{"formula": "trigonal InSbSe3", "sg": "P3m1, trigonal", "case": "free-standing 2D crystal, N = 3 layers", "experimental value": "bulk InSbSe3 (α, orthorhombic): band gap = 1.1 eV", "xc": "HSE06+D3", "theoretical energy gap [eV]": 0.39}
{"formula": "orthorhombic V3Cu (010)", "sg": "Cmmm, orthorhombic", "case": "t_film = 3.9 Å", "xc": "r2SCAN+D3(BJ)", "work function [eV]": 4.30}